First-principles data

With r2SCAN, we obtain for CuIn3N2S2 in P-4m2, #115 a theoretical E_gap of 0.00 eV. Calculations on PdNiGe2Si2 in R-3m, #166 (cell parameters taken from CoNiGe2Si2) with HISS yield a theoretical E_gap of 0.00 eV. With HSE06, we obtain for MgPd2 in Fd-3m a theoretical E_gap of 0.00 eV. Calculations on Ba2CuO2F in R-3m, #166 with r2SCAN yield a theoretical E_gap of 2.58 eV.